A C atom (in C2H6N; bonded to 3 H and N; 0.2 Å above the adsorbate-free surface's top heavy atom; one of 2 alike) of reacted Sn(NMe2)4 (split into C7H21N3Sn (with CH3 from the slab, with no bond to the surface) and C2H6N (on Si)) on α-cristobalite-type SiO2(101) with 4.9 CH3/nm² attached to surface silicon atoms (coverage 0.61 per nm²) was studied in r2SCAN+rVV10 (remark: other products may be lower), where its shortest C-H bond distance equals 1.09 Å, its longest C–H bond length equals 1.10 Å and its d(C–N) equals 1.46 Å.